PW6B95-D3(BJ)//ωB97X-D3(BJ) predicts that the reactant complex of the gas-phase abstraction Rh(EtCp)(chd) + CH3 → Rh(cyclo[CH2CHCHCHCHCH])(EtCp) + CH4 (doublet; chd: 1,3-cyclohexadiene) (remark: not checked against measurements) has an enthalpy at 298 K with respect to the infinitely separated reactants of -2.6 kJ/mol.
r²SCAN + T-matrix and Boltzmann transport gives a Pb-for-Ga substitution (Pb_Ga) in wurtzite GaN in P6_3mc (charge state -1, free-carrier scattering neglected, directionally averaged) (remark: this method missed its lab check on dopants that give free carriers; the defect's scattering is probably a little low; rough, as it's largely extrapolated to long waves) a lattice thermal conductivity at 300 K for a defect concentration of 1 × 10²¹ cm⁻³ of 22.1 W/m·K.
RPBE//rev-vdW-DF2 gives surface decomposition of HCO* to CH* + O* on the Al termination of Ni2Al3(10-11) (remark: not checked against measurements) a reaction energy for separately adsorbed reactants and products of -2.02 eV.
rev-vdW-DF2 predicts that η2-CuAl(001) (Al/Cu-terminated, axes b < c < a) with a CH3O adlayer (periodic surface cell of 1.23 square nanometres) (remark: not checked against measurements; the surface itself rearranges; at best metastable in rev-vdW-DF2; may be far too high, as forms that rebuild the surface were set aside) has a mean formation energy per adsorbate at 8.1 per nm², referenced to CH4(g), H2O(g) and H2(g) of -0.19 eV.
r²SCAN + T-matrix gives a vanadium-for-Zn substitution in wurtzite ZnO in P6_3mc (charge state +3) (remark: not checked against measurements; the defect's scattering is probably a little low; a charged defect's resonance can depend on the cell's size) a lowest resonance frequency in phonon scattering from the phase shifts, including broad resonances of 2.5 THz.
r²SCAN on HSE06 geometries predicts that a Pt-for-Al substitution (Pt_Al) in alpha-Al2O3 (charge -1, spin 1, about C3 symmetry, nucleus: O with 4 Al at 1.81 to 2.01 Å, 4.23 Å from the atom with the most spin, mean of 3 alike) (remark: the sign means little, as η is near 1) has a ¹⁷O quadrupolar coupling constant C_Q of 2.06 MHz.
RPBE//rev-vdW-DF2 predicts that the reaction Si3H8* → SiH3SiH2* + SiH3* on Ni-terminated δ-Ni2Si(100) (axes b < a < c) precovered with 2.9 CH2CHCH2 per nm² (periodic surface cell of 1.05 square nanometres) (remark: not checked against measurements; the layer rearranges into a higher form than its reference, and a lower one may exist; an adsorbate has partly split; it may split as it lands) has a reaction energy for separately adsorbed reactants and products of -0.72 eV.
r²SCAN+rVV10//rev-vdW-DF2 gives the reaction CoCp2* → Co(Cp)* + (Cp)* on Co/Si-terminated CoSi(100) (remark: this method puts whole depositions too far uphill; the energy of spin polarization is rev-vdW-DF2's; may be off by tenths of an eV, from the treatment of spin; the slab's lower magnetic state isn't used) a reaction energy for separately adsorbed reactants and products of -2.03 eV.
DFT-r2SCAN gives vacancy-mediated migration of Na in W in Pm-3n (occupying the W lattice site, associated with a missing W atom) a Bader charge of Na in the lowest-energy configuration of 0.75 e, a magnetic moment of Na in the lowest-energy state of 0 μ_B, a relaxation volume in the lowest-energy state of -4.0 Å3 and a d_min(Na-W) in the lowest-energy configuration of 2.69 angstrom.
transition-state theory on HSE06-D3(BJ)//r²SCAN+rVV10 predicts that the etch step (*O)2SiF2 + HF(g) → (*O)SiF3 + *OH (HF breaking the Si-O back bond, with a neighbouring group of the surface as the proton's relay; once the site has reacted with 1 HF) on α-quartz SiO2(10-10) with 7.6 vicinal silanols per nm² (1.31 nm² cell) (remark: r2SCAN+rVV10 missed its lab check on barriers) has a log10 of the reaction rate per free site in s⁻¹ from the gas phase at 1 Torr and 250 °C of -4.9, a log10 of the reaction rate per free site in s⁻¹ from the gas phase at 1 Torr and 600 °C of -2.3, a base-10 logarithm of the first-order rate constant in s⁻¹ for reaction of the adsorbed reactant at 25 °C of -10.9, a base-10 logarithm of the first-order rate constant in s⁻¹ for reaction of the adsorbed reactant at 250 °C of -1.2 and a base-10 logarithm of the first-order rate constant in s⁻¹ for reaction of the adsorbed reactant at 600 °C of 3.9.
binary-encounter-Bethe (BEB) theory on G0W0 levels//ωB97X-D3(BJ) gives gaseous Ge(OAc)2 (name: bis(acetato)germanium) (remark: not checked against measurements) a total electron impact ionisation cross-section at 10 eV of 0.0524 Å², a total electron impact ionisation cross-section at 12 eV of 0.458 Å², a total electron impact ionisation cross-section at 15 eV of 1.86 Å², a total electron impact ionisation cross-section at 20 eV of 5.57 Å², a total electron impact ionisation cross-section at 30 eV of 11.5 Å² and a total electron impact ionisation cross-section at 50 eV of 17.0 Å².
RPBE//rev-vdW-DF2 gives the reaction CoCp2(g) + 10 H2O2(g) → Co(s) + 10 CO2(g) + 15 H2(g) (remark: this method missed its lab check, putting depositions too far uphill) a reaction energy (electronic) of -28.29 eV, a Δ_rG at 200 °C, p_i = 1 bar for every gas of -38.70 eV, a Δ_rG at 300 °C, p_i = 1 bar for every gas of -40.30 eV and a Δ_rG at 400 °C, p_i = 1 bar for every gas of -41.92 eV.
DFT-r2SCAN predicts that niobium solute at the Σ11[1-10](113) symmetrical tilt grain boundary in face-centered cubic iridium (solute on the Ir site 2.3 Å away from the interface plane, boundary area of 0.86 nm² per solute atom) (remark: this method missed its lab check) has an energy change on moving the solute from a substitutional site in bulk Ir to the segregation site of -0.05 eV.
RPBE//rev-vdW-DF2 predicts that Co(CH3N(CH3)CH2CHN(CH3)CH3)Cl2 adsorbed on Co/Si-terminated CoSi2(110) (remark: the same calculation in rev-vdW-DF2 missed its lab check; some starts fell apart, so it may be short-lived) has a formation energy referenced to solid Co and gas-phase CH4, NH3, HCl and H2 of 7.04 eV.
PBEsol ΔSCF on r²SCAN+rVV10 geometries predicts that a surface Rh atom (bonded to 9 Rh, and to Mo of the adsorbate; 0.1 Å above the adsorbate-free surface's top heavy atom) beside reacted MoOCl4 (split into Cl2MoO (on Rh) and 2 × Cl (on Rh)) on uncovered (111) face of rhodium (θ = 1.01 nm⁻²) (remark: its lab check passed, but had no case like this; other products may be lower) has a Rh 3d5/2 binding energy (referenced to the Fermi level, calibrated to one measured line) of 307.29 eV and a rhodium 3d5/2 core-electron binding energy shift (ΔCEBE) from the same level in the substrate of 0.08 eV.
HSE06 on r²SCAN geometries gives heavily doped BP (F-43m) with 1.56% substitution of B by Ge ([Ge] = 6.7×10²⁰ cm⁻³) (periodic dopants in charge state q = 0, undoped lattice parameters from r2SCAN, w/o SOC) (remark: not checked against measurements) a n/N_D of 1 and a calculated E_g (undoped host) of 1.964 eV.
r²SCAN+rVV10 predicts that isolated Cd atom on free-standing monolayer h-BN with a tetravacancy (one N and its 3 neighbours removed) whose 6 rim sites are occupied by O (remark: not checked against measurements) has a barrier to cross the sheet from its landing position of 1.76 eV.
r²SCAN on HSE06 geometries predicts that a Be-for-Ga substitution complexed with a Li-for-Ga substitution (Be_Ga–Li_Ga) in β-Ga2O3 in C2/m (charge -2, spin 1/2, on the Ga site with 4 O at a mean 1.84 Å and the Ga site with 6 O at a mean 2.00 Å, about C1 symmetry, nucleus: Ga with 4 O at 1.81 to 1.86 Å, 3.37 Å from the atom with the most spin) (remark: the isotropic part lacks core polarization; in a test radical the isotropic part was over 25% off the all-electron value) has a Fermi contact term for ⁶⁹Ga of -10.2 MHz and a Ga-69 dipolar hyperfine constant A_dip (A∥ = A_iso + 2A_dip) of 0.52 MHz.
PBEsol ΔSCF on r²SCAN+rVV10 geometries gives a C atom (bonded to 3 H and C; one of 3 alike) of intact adsorbed dicobalt hexacarbonyl tert-butylacetylene on bare Ru(0001) (coverage 0.63 per nm²) (remark: its lab check passed, but had no case like this; partly dissociated, with a bond stretched by over 18%; a charge-transfer final state, so the main line may lie higher) a C 1s binding energy (referenced to the Fermi level, calibrated to one measured line) of 283.92 eV.
DFT-r2SCAN gives a freestanding (0001) thin film (t = 1.08 nm) of Os in P6_3/mmc (5 layers of atoms, upper face decorated with ordered oxygen adatoms at an areal density of 7.7 nm⁻²) an adsorbate height h_O measured from the film's topmost atom of 1.21 angstrom and a minimum distance between adsorbed O and its nearest Os neighbor of 2.02 angstrom.
DFT-PBEsol gives the band of the skeletal bend at N bonded to two C and two Mo (mixed with the antisymmetric Mo-N stretch of N bonded to two C and two Mo; the lower in wavenumber of 2 such; one mode per cell) at the reacting site after the step SiMe3(NMe2) → SiMe3* + NMe2* on Mo(110) with 0.5 ML O in threefold hollows, (2×1) (slab model with a cell area of 1.1 nm²) (remark: not checked against measurements; the product may have lower forms) an IR intensity per cell from the dynamic dipole normal to the surface of 0.0 km/mol.
HSE06 on r²SCAN geometries gives interstitial C at the Frank partial of interstitial type in C in Fd-3m (Burgers vector 1/3⟨111⟩, line along ⟨110⟩, fault plane (111), core structure: 5/7 ring, with every atom fourfold, one defect per 10.1 Å of line) (remark: not checked against measurements) a lowest-formation-energy charge state in the dislocation core, E_F at midgap of 0.00 e, a ground-state charge of the defect in bulk material away from the dislocation, E_F at the middle of the band gap of 0.00 e, a +2/+1 charge-state transition energy at the dislocation core, referenced to the bulk valence band edge of 0.31 eV, a +1/0 charge-state transition energy at the dislocation core, referenced to the bulk valence band edge of 1.26 eV, a 0/-1 charge-state transition energy at the dislocation core, referenced to the bulk valence band edge of 3.54 eV and a -1/-2 charge-state transition energy at the dislocation core, referenced to the bulk valence band edge of 4.02 eV.
r²SCAN+rVV10 gives a C atom (in C4H13N2Si; bonded to 3 H and N; one of 4 alike) of the adsorbed product of the step O-H* + SiH(NMe2)3 → O-SiH(NMe2)2* + HNMe2 on hydroxylated (-111) surface of monoclinic ZrO2 with 4.5 bridging OH groups per nm² (θ = 0.75 nm⁻²) (remark: the product may have lower forms) a shortest C-H bond distance of 1.09 angstrom, a largest bonded C–H distance of 1.10 angstrom, a bonded C–N distance of 1.45 angstrom and a z − z(top heavy atom of the adsorbate-free surface) of 2.3 angstrom.
CCSD(T)//ωB97X-D3(BJ) predicts that gaseous PdCpF (name: (cyclopentadienyl)fluoropalladium) (remark: not checked against measurements) has an anion VDE of 2.69 eV.
r²SCAN on HSE06 geometries predicts that Si on B's site next to interstitial H in BN in F-43m (charge +1, spin 1/2, about C3v symmetry, nucleus: N with 4 B at 1.56 to 1.60 Å and 1 H at 1.79 Å, 1.79 Å from the atom with the most spin, mean of 3 alike) (remark: this charge is never the stable one; in a test radical the isotropic part was over 25% off the all-electron value) has an isotropic hyperfine parameter A_iso of ¹⁴N of 19.3 MHz and a ¹⁴N anisotropic hyperfine constant b (A∥ = a + 2b) of 3.48 MHz.
DD-PBE0 on HSE06 geometries predicts that F on O's site next to La on Zr's site in ZrSiO4 in I41/amd (charge +1, spin 1/2, about C1 symmetry, nucleus: Si with 4 O at 1.60 to 1.65 Å, 1.65 Å from the atom with the most spin) (remark: the defect's images may have set the spin's place) has a site spin magnetisation (Voronoi-cell integration) of -0.007 electrons.
r²SCAN ΔSCF on HSE06 geometries predicts that an N atom (bonded to 3 Ga at 1.87 to 2.02 Å and 1 Al at 1.91 Å; 3.2 Å from the defect's centre; 1.0 Å into the Al0.25Ga0.75N from the interface at the Ga face (0001) of GaN) at an N vacancy (charge +3; 1.0 Å into the Al0.25Ga0.75N from the interface at the Ga face (0001) of GaN) in a stack of Al0.25Ga0.75N/GaN(0001) with the Al0.25Ga0.75N coherently strained to the substrate (remark: atoms' shifts narrowly missed their lab check; one small model of the interface; the alloy is an ordered stand-in; includes this model's interface dipole) has a N 1s XPS peak shift towards higher binding energy from the mean peak position inside defect-free GaN of 1.25 eV.
DFT-PBEsol predicts that an isolated Sb adatom on the bare RuAl(110) surface (no reaction with the surface) (remark: the same calculation in r2SCAN+rVV10 missed its lab check) has a binding energy relative to the free atom (positive = bound) of 4.60 eV.
r²SCAN+rVV10 predicts that the reaction O-H* + InCp → O-In* + CpH (first ligand exchange) on hydroxylated m-HfO2(-111) with 2.3 terminal and 2.3 bridging OH per nm² (computational cell spanning 1.31 nm^2) (remark: this method missed its lab check on barriers; other bonds change too) has an activation energy E_a measured from the adsorbed state of 0.77 eV, a barrier height measured from the separated reactants of -0.11 eV, a ΔE‡_rev (adsorbed products → TS) of 0.50 eV and an overall kinetic barrier (largest E_later − E_earlier over all pairs of states, counting desorption) of 0.85 eV.
HSE06 on r²SCAN geometries gives MgZnO2 (Pmc21) with Zr on 6.25% of the Zn sites (1.3×10²¹ cm⁻³) (ordered alloy, periodic array of neutral dopants, at the undoped r2SCAN lattice, no spin-orbit coupling) (remark: not checked against measurements) a calculated mean in-gap impurity-band position ⟨E_IB⟩ − E_VBM of 3.55 eV, a calculated onset of the in-gap impurity band (VBM set to zero) of 3.15 eV, a calculated upper limit of the impurity-induced band of gap states above the valence band maximum (VBM) of 3.64 eV, a filling fraction of the dopant-induced band in the gap of 100 %, a weight of the in-gap impurity states on the Zr site of 3 % and a contribution from the neighbours of Zr to the impurity band in the band gap of 2 %.
PBEsol + Kubo-Greenwood predicts that randomly placed Ru atoms on Ni sites in NiAl in Pm-3m (6.1 per 100 lattice sites, or 12% of the Ni sites, atoms at rest, averaged over directions) has a residual resistivity ρ_0 of 28.7 μΩ-cm and a ratio of residual resistivity ρ_0 to defect content of 4.7 μΩ cm per % of sites.
DFT-r2SCAN predicts that a Ga atom (bonded to 5 O; 2.92 Å from the defect) at interstitial H (charge -1; as H on metal; nearest metals In at 1.8 Å, Ga at 2.9 Å, Ga at 3.0 Å, Ga at 3.2 Å and Ga at 3.3 Å) in amorphous oxide of In and Ga in the atomic ratio 1:1 (remark: such values missed their lab check; a learned potential made the glass; usually not the lowest form at this charge) has a quadrupole interaction constant C_Q of the ⁷¹Ga nucleus of 17.2 MHz and a η (EFG) of 0.55.